Calculated properties

HSE06 predicts that Ru2Rh4In5Ga [I4mm] has a volume of 15.8 Å³ per atom.
PET-OMAD-S (machine-learned potential) predicts that Ir1 Ru1 Sc2 [#123] has a transverse speed of sound in a polycrystal of 2.688 km/s and an elastic Debye temperature of 354.9 K.
PBEsol gives Li2 S1 Se3 Si1 Sr1 [#8] a lowest optical phonon at the zone centre (negative if imaginary) of 77.10 cm⁻¹.
HSE06 predicts that S5 Se1 Sr6 [#12] (+0.75% biaxial strain in the (001) plane) has a longest distance from Se to its first shell of neighbours of 3.097 Å and a strain normal to the (001) plane of -0.565 %.
HSE06 predicts that SrCa3Ge4 [Cm] (+2% uniaxial strain along [100]) has a volume of 26.2 Å³ per atom.
r²SCAN gives Al2 Pd1 [#139] a density of states within about 0.2 eV of the Fermi level of 0.212 states/eV per atom, a mean Fermi velocity of 10.09 10⁵ m/s and an energy relative to the Fm-3m structure of 42.44 meV/atom.
HSE06 gives As1 Ba3 H3 P2 Zn3 [#146] a calculated band gap of 2.07 eV.
LDA+SOC gives As1 Cs1 Rb2 [#225] a calculated band gap of 0.31 eV.
PBEsol gives LaIr3Pt2 [P6/mmm] a volume of 17.7 Å³ per atom.
r²SCAN predicts that PtAuAg2 [P4mm] has a resistivity times mean free path, ρλ (in the basal plane) of 8.284 10⁻¹⁶ Ω m² and a resistivity times mean free path, ρλ (along c) of 12.67 10⁻¹⁶ Ω m².
PET-OMat-S (machine-learned potential) predicts that Hg4 Mg3 Se2 Te5 [#160] has a shear modulus (Hill average) of 12.60 GPa, a Young's modulus (Hill average) of 33.83 GPa, an elastic constant C11 of 58.04 GPa, an elastic constant C12 of 26.88 GPa, an elastic constant C13 of 23.01 GPa and an elastic constant C33 of 59.32 GPa.
PBEsol gives V2ZrN [Cmmm] a formation energy of -0.83 eV per atom.
PBEsol predicts that In1 Lu1 O8 W2 [#164] has an elastic Debye temperature of 194.7 K.
HSE06 gives ordered Ba₀.₅Sr₀.₅PtGe₃ [#38] (remark: without LO-TO splitting) a highest zone-center phonon frequency of 238 cm⁻¹.
rVV10 predicts that tin monoxide [#31] (+0.75% shear strain between [100] and [010]) has an energy relative to the unstrained cell of 0.015 meV/atom and a shear stress of 0.036 GPa.
r²SCAN predicts that Pd3 W1 [#194] (on the lattice of WRh3) (remark: without LO-TO splitting) has a highest zone-center phonon frequency of 250 cm⁻¹.